Simulation summary

C$_{2}$H$_{2}$_ad → 2 CH_ad on Ru(0001); optB88-vdW//rev-vdW-DF2 (remark: the same calculation in rev-vdW-DF2 missed its lab check); E$_{TS}$ − E$_{IS}$, with the adsorbed reactant as initial state: 0.78 eV; transition-state energy referenced to the vapor-phase reactant: -2.23 eV